DFT results

Ag2CdGeTe4 [No. 82] by DFT-PBEsol => C44 20.27 GPa, ν (Hill average) 0.358, v_L (polycrystal) 3.299 km s⁻¹, S-wave velocity of the polycrystalline material 1.551 km s⁻¹, θ_D from the mean sound velocity 165.0 K
Hf3TaCN3 [P3m1] by PET-OMat-S (machine-learned potential) => C44 107.8 GPa, ν (Hill average) 0.261, v_L (polycrystal) 5.678 km s⁻¹, S-wave velocity of the polycrystalline material 3.231 km s⁻¹, θ_D from the mean sound velocity 472.1 K